tetragonal P42/nmc ZrO2 with Ge substituting 6.25% of the cations, epitaxially strained to the (001) plane of the polar phase at +2% biaxial strain, in its own lowest-energy orientation, single Zr30Ge2O64 SQS by LDA (remark: not checked against measurements; the tetragonal cell is distorted, and is tetragonal only on average) => mean optical permittivity 5.31